Computed values

Task: estimate the DFT-PBEsol result for Hf2Zr3TiN6 (space group #156) (-3.6% (0001) biaxial strain).
Answer: lattice strain Δd/d0 of the (0001) planes 3.023 %

Task: estimate the DFT-PBE result for ordered Ge1.5Si1.5N4 (space group #146) (+0.75% (0001) biaxial strain).
Answer: lattice strain Δd/d0 of the (0001) planes -0.341 %

Task: estimate the PBE+D3(BJ) result for Ga4Te3S (space group P3m1) (-3% biaxial strain in the (0001) plane).
Answer: lattice strain Δd/d0 of the (0001) planes 1.768 %

Task: estimate the DFT-PBEsol result for LiNbO3-type LiTaO3 (+1.2% (0001) biaxial strain).
Answer: lattice strain Δd/d0 of the (0001) planes -0.710 %

Q: What does PBE+D3(BJ) give for Hf2Zr2S3Se5 (space group #156) (+3% (0001) biaxial strain)?
A: The lattice strain Δd/d0 of the (0001) planes is -1.328 %.

Q: What does DFT-PBEsol give for TiNb2MoN4 (space group #164) (-1% (0001) biaxial strain)?
A: The lattice strain Δd/d0 of the (0001) planes is 0.469 %.

Task: estimate the DFT (r2SCAN) result for KMgNiO6I (space group #149) (+2.4% (0001) biaxial strain).
Answer: lattice strain Δd/d0 of the (0001) planes -0.490 %

Q: What does rev-vdW-DF2 give for FeB2N3 (space group #155) (-2.4% (0001) biaxial strain)?
A: The lattice strain Δd/d0 of the (0001) planes is 2.004 %.

Task: estimate the PBE+D3(BJ) result for In3GaSe2S2 (space group #156) (+1.5% (0001) biaxial strain).
Answer: lattice strain Δd/d0 of the (0001) planes -1.011 %

Task: estimate the rev-vdW-DF2 result for GeBi2Sb2Te7 (space group P-3m1) (-3.6% biaxial strain in the (0001) plane).
Answer: lattice strain Δd/d0 of the (0001) planes 4.050 %

Task: estimate the DFT (r2SCAN) result for Ga2NAs (space group #156) (+1.2% (0001) biaxial strain).
Answer: lattice strain Δd/d0 of the (0001) planes -0.608 %

Q: What does rev-vdW-DF2 give for h-BN (+3% (0001) biaxial strain)?
A: The lattice strain Δd/d0 of the (0001) planes is 0.469 %.

Task: estimate the DFT-PBE result for ordered Ge0.3Si0.7 (space group #160) (-1.5% (0001) biaxial strain).
Answer: lattice strain Δd/d0 of the (0001) planes 0.586 %

Q: What does DFT-PBEsol give for CrFeCo4Ge2 (space group R-3m) (-2% biaxial strain in the (0001) plane)?
A: The lattice strain Δd/d0 of the (0001) planes is 1.368 %.

Task: estimate the rev-vdW-DF2 result for 2H-WTe2 (space group P63/mmc) (-1.5% biaxial strain in the (0001) plane).
Answer: lattice strain Δd/d0 of the (0001) planes 0.759 %

Task: estimate the PBE+D3(BJ) result for 1T-NbSe2 (-1% (0001) biaxial strain).
Answer: lattice strain Δd/d0 of the (0001) planes 0.541 %

Task: estimate the DFT-PBEsol result for Co2NiCu2 (space group #160) (-0.5% (0001) biaxial strain).
Answer: lattice strain Δd/d0 of the (0001) planes 0.304 %

Task: estimate the rVV10 result for hexagonal GeSb4Te7 (+2.4% (0001) biaxial strain).
Answer: lattice strain Δd/d0 of the (0001) planes -2.535 %

Task: estimate the PBE+D3(BJ) result for TaMoS2Se2 (space group #187) (-3% (0001) biaxial strain).
Answer: lattice strain Δd/d0 of the (0001) planes 0.954 %

Task: estimate the DFT-PBE result for YScGaN3 (space group #156) (+0.75% (0001) biaxial strain).
Answer: lattice strain Δd/d0 of the (0001) planes -0.363 %

Task: estimate the PBE+D3(BJ) result for TaWS2Se2 (space group P3m1) (-1.5% biaxial strain in the (0001) plane).
Answer: lattice strain Δd/d0 of the (0001) planes 0.380 %

Task: estimate the DFT-PBE result for CoNi3Si8 (space group #166) (-0.5% (0001) biaxial strain).
Answer: lattice strain Δd/d0 of the (0001) planes 0.335 %

Task: estimate the DFT-PBE result for Sn4Ge2SeTe5 (space group P3m1) (-3% biaxial strain in the (0001) plane).
Answer: lattice strain Δd/d0 of the (0001) planes 3.522 %

Task: estimate the DFT-PBE result for ordered Ga0.75Al0.25N (space group #166) (+0.75% (0001) biaxial strain).
Answer: lattice strain Δd/d0 of the (0001) planes -0.169 %